{"compound": "MgMnAu14", "space_group": "P4/mmm, No. 123", "system": "neutral interstitial O, 32-atom host supercell", "method": "r2SCAN+rVV10", "remark": "doubtful", "net μ_spin per cell [μ_B]": 9.238}